Formula  Symmetry  System  Theory  Result
Ge5Te4Se  C2/m  free carriers (electrons)  HSE06+SOC  Seebeck coefficient at 300 K (doping 1e+21 per cm³) -70 μV/K
Ba2AlGe  P21/m  -  r2SCAN meta-GGA  net magnetic moment 0.00 μB per atom
MnRhAs2  P-3m1  -  r2SCAN+SOC  orbital moments (spins along c, Mn) 0.012 μB; orbital moments (spins along c, Rh) 0.014 μB; orbital moments (spins along c, As) 0.006 μB; orbital moments (spins along [120], Mn) 0.022 μB; orbital moments (spins along [120], Rh) 0.022 μB; orbital moments (spins along [120], As) 0.005 μB
scheelite-type CaSeO4  -  point defect Cl_{O}, in equilibrium with the phases into which the crystal would decompose  r2SCAN with HSE06 band edges  formation energy with Fermi level at valence band top (charge +1) 0.46 eV